Computed values

ordered Mg3PdAl0.5Ga0.5 (space group Pmm2)
functional: PBEsol
remark: doubtful: the cell and its end members may not have kept one structure
E_mix (ref. Mg3PdGa and Mg3PdAl, both Pmmn): 1.126 meV per atom